- As4 Fe4 K1 Na1 [Cmmm], spin polarization neglected: DFT-PBE V/N 18.9 A^3/atom
- SbNiSe3 [C2/m], at 4.5 GPa: DFT (LDA) V/N 19.9 A^3/atom